Simulation summary

| Formula | Case | Method | Remark | Result |
|---|---|---|---|---|
| amorphous Al2O3 surface bearing 7.2 OH groups per nm² | reaction O-[C4H12NSi]* + WCl5 → O-WCl4* + [C4H12NSi]Cl at a full inhibitor layer of bis(dimethylamino)dimethylsilane (bound by SiMe2(NMe2)2 + H* → SiC4H12N* + C2H7N; 1.8 per nm²), less one molecule per cell,, 1.11 nm² supercell | HSE06-D3(BJ)//r2SCAN+rVV10 | not checked against measurements; one patch of a glass that a learned potential made; other bonds change too; the slab has a lower form | E(adsorbed products) − E(separated reactants) -1.47 eV; ΔEr for non-interacting reactants going to non-interacting products -0.99 eV |
| the reaction IrHCl2* + H* → IrCl2* + H2* on Ir(111) | - | optB88-vdW//rev-vdW-DF2 | this method puts whole depositions too far uphill; a bond is so stretched that an adsorbate may be little more than its pieces | energy of reaction with all species adsorbed separately 0.98 eV |
| CH2CHCCH + O → CHCHCCH + OH reaction with all species adsorbed on Mo(110) | - | r2SCAN+rVV10//rev-vdW-DF2 | not checked against measurements | energy of reaction with all species adsorbed separately 0.79 eV |
| the reaction CNH2* → CNH* + H* on N-terminated ε-TaN(10-11) | - | RPBE//rev-vdW-DF2 | not checked against measurements | energy of reaction with all species adsorbed separately -0.52 eV |
| reaction RuCp2* → Ru(Cp)* + (Cp)* on Ru(0001) | - | RPBE//rev-vdW-DF2 | this method puts whole depositions too far uphill | energy of reaction with all species adsorbed separately -1.83 eV |
| conversion of MoO(OH)Cl2* and H* into MoOCl2* and H2O* over the silicon-terminated (10-11) facet of hexagonal MoSi2 | - | RPBE//rev-vdW-DF2 | this method puts whole depositions too far uphill | energy of reaction with all species adsorbed separately 0.14 eV |
| amorphous SiO2 surface bearing 4.1 OH groups per nm² | reaction O-H* + ZrCp(NMe2)3 → O-Zr(C5H5)(NMe2)2* + HNMe2 (with further changes of bonds; ZrCp(NMe2)3 = (cyclopentadienyl)tris(dimethylamido)zirconium), 1.45 nm² supercell | r2SCAN+rVV10 | not checked against measurements; one patch of a glass that a learned potential made; other bonds change too; the slab has a lower form | ΔEr for non-interacting reactants going to non-interacting products -2.15 eV |
| the reaction Al(CH3CH(CH2)CH3)2* + RhCl(CO)2* → Al(CH3CH(CH2)CH3)2Cl* + Rh(CO)2* on Al/Rh-terminated RhAl(110) | - | rev-vdW-DF2 | this method puts whole depositions too far uphill; an adsorbate has partly split | energy of reaction with all species adsorbed separately -0.69 eV |
| clean TiN(100) | reaction triazole → C2H2N3* + H* (by N-H scission, on the surface's metal atoms; triazole = 1,2,4-triazole), 1.16 nm² supercell | r2SCAN+rVV10 | not checked against measurements | E(adsorbed products) − E(separated reactants) -1.84 eV |
| clean Si(001)-2×1 | reaction PH3(g) → PH2* + H* (dissociative adsorption; PH2 goes to the Si atom and H to the Ge atom) at neighbouring atoms of two dimers in one row (bare Si and bare Ge), 2.36 nm² cell | r2SCAN+rVV10 | not checked against measurements; a state with two lone dangling bonds may have a lower, spin-polarized form | reaction energy from separated reactants to product -1.81 eV |
| reaction Me-amd* + HI* → HMe-amd* + I* on Rh(111) | HMe-amd: N,N'-dimethylacetamidine, Me-amd: N,N'-dimethylacetamidinate | optB88-vdW//rev-vdW-DF2 | not checked against measurements | energy of reaction with all species adsorbed separately -1.86 eV |
| reaction cyclo[C(CH2)CCCHCH]* → CH2C(C)CHCHC* on Sc/Si-terminated ScSi(010) (axes c < a < b) | - | rev-vdW-DF2 | not checked against measurements | energy of reaction with all species adsorbed separately 0.51 eV |
| reaction Al(EtCp)Cl2* → Al(EtCp)Cl* + Cl* on Al/Co-terminated CoAl(110) | - | RPBE//rev-vdW-DF2 | this method puts whole depositions too far uphill | energy of reaction with all species adsorbed separately -0.16 eV |
| bare Cu(111) | reaction Ti(NMe2)4 → C8H23N4Ti* + H* (by C-H scission; Ti(NMe2)4 = tetrakis(dimethylamido)titanium), 0.88 nm² cell | rev-vdW-DF2//r2SCAN+rVV10 | not checked against measurements | E(adsorbed products) − E(separated reactants) -0.38 eV |
| Si(100)-(2×1), with one F on each dimer atom | etch step (*Ge)2(*GeF)SiF → the surface without it + SiF2(g) (SiF2 leaving, with its neighbour's F; Ge in place of three of the site's Si neighbours), 1.18 nm² cell | RPBE//r2SCAN+rVV10 | r2SCAN+rVV10 missed its lab check on desorption; for the first to leave a perfect terrace | energy change of reaction through to fully separated products 1.87 eV |
| the reaction CH3CH2CH2CH2* → CH3CH2CH2CH* + H* on Al/Ir-terminated IrAl(110) | - | r2SCAN+rVV10//rev-vdW-DF2 | not checked against measurements | energy of reaction with all species adsorbed separately -0.09 eV |
| 4H-SiC(0001), otherwise H-terminated | reaction Cl* + H* → HCl(g) (recombinative desorption) at two neighbouring top atoms (Si-Cl and Si-H), 0.98 nm² surface cell | r2SCAN+rVV10 | not checked against measurements; its electronic state is in doubt | net reaction energy to the desorbed, separated products 4.18 eV |
| reaction Ni(dmap)2* → Ni(dmap)* + dmap* on Ni(111) | dmap: 1-dimethylamino-2-propoxide | rev-vdW-DF2 | this method puts whole depositions too far uphill | energy of reaction with all species adsorbed separately -0.45 eV |
| bare Co(0001) | reaction CoCp2 → Co(C5H5)* + C5H5* (CoCp2 = bis(cyclopentadienyl)cobalt), 0.84 nm² cell | r2SCAN+rVV10 | not checked against measurements | E(adsorbed products) − E(separated reactants) -2.99 eV |
| clean W(110) surface | reaction AlEt3 → C6H14Al* + H* (by C-H scission; AlEt3 = triethylaluminium), 1.13 nm² supercell | rev-vdW-DF2//r2SCAN+rVV10 | not checked against measurements | E(adsorbed products) − E(separated reactants) -2.77 eV |
| CHNH(a) → CH(a) + NH(a) at the Si-terminated NiSi2(111) surface | - | rev-vdW-DF2 | not checked against measurements | energy of reaction with all species adsorbed separately 0.56 eV |
| WBr2_ads → WBr_ads + Br_ads on silicon-terminated tetragonal WSi2(112) | - | RPBE//rev-vdW-DF2 | this method puts whole depositions too far uphill | energy of reaction with all species adsorbed separately -0.46 eV |
| the reaction RuCl4* + H* → RuCl3* + HCl* on Ru/Si-terminated CsCl-type RuSi(110) | - | r2SCAN+rVV10//rev-vdW-DF2 | this method puts whole depositions too far uphill | energy of reaction with all species adsorbed separately 0.82 eV |
| loss of one H atom from adsorbed CH3OH to the surface, forming CH3O* and H*, on Al-terminated Al3Ta(110) | - | r2SCAN+rVV10//rev-vdW-DF2 | not checked against measurements | energy of reaction with all species adsorbed separately -0.79 eV |
| the reaction Mo(NH2)I* → Mo(HI)(NH)* on Mo/N-terminated β-Mo2N(001) | - | rev-vdW-DF2 | this method puts whole depositions too far uphill; the program warned about an electronic state | energy of reaction with all species adsorbed separately 2.41 eV |
| dissociation of adsorbed Si2 into 2 adsorbed Si atoms on Al/Sc-terminated Al3Sc(111) | - | RPBE//rev-vdW-DF2 | not checked against measurements | energy of reaction with all species adsorbed separately -0.68 eV |
| the reaction cyclo[C(CHCH3)CHCHCHCH]* → cyclo[C(CHCH2)CHCHCHCH]* + H* on Ni-terminated δ-Ni2Si(100) (axes b < a < c) | - | rev-vdW-DF2 | not checked against measurements | energy of reaction with all species adsorbed separately 0.17 eV |
| amorphous HfO2 surface bearing 6.7 OH groups per nm² | reaction O-H* + HfCp2Me2 → O-Hf(C5H5)2Me* + CH4 (HfCp2Me2 = bis(cyclopentadienyl)dimethylhafnium) at a full inhibitor layer of acetylacetone (enol) (bound by Hacac + OH* → C5H7O2* + H2O; 3.3 per nm²), less one molecule per cell,, 1.19 nm² supercell | HSE06-D3(BJ)//r2SCAN+rVV10 | not checked against measurements; one patch of a glass that a learned potential made; the separated products may be too high | ΔEr for non-interacting reactants going to non-interacting products -0.28 eV |
| the reaction CHCHCHCHCHC* → CHCHCCHCHC* + H* on Si-terminated C49-TiSi2(021) (axes a < c < b) | - | rev-vdW-DF2 | not checked against measurements; the surface itself rearranges | energy of reaction with all species adsorbed separately -0.63 eV |
| CHOH* → COH* + H* on Ni/Si-terminated NiSi(111) | - | rev-vdW-DF2 | not checked against measurements | energy of reaction with all species adsorbed separately 0.21 eV |